[r2SCAN+rVV10] C19H18O (space group C2): electron effective mass m_n* (density of states) = 7.1 mₑ, electron effective density of states (Nc) at room temperature = 4.7e+20 cm⁻³, splitting between the lowest and second-lowest conduction bands = 0.81 eV, hole eff. mass = 6.0 mₑ, valence band DOS mass = 7.5 mₑ, effective density of states in the valence band at room temperature = 5.1e+20 cm⁻³
[r2SCAN] Ca3C3Se (space group P1): electron effective mass m_n* (density of states) = 0.97 mₑ, electron effective density of states (Nc) at room temperature = 2.4e+19 cm⁻³, splitting between the lowest and second-lowest conduction bands = 1.30 eV, hole eff. mass = 0.85 mₑ, valence band DOS mass = 0.94 mₑ, effective density of states in the valence band at room temperature = 2.3e+19 cm⁻³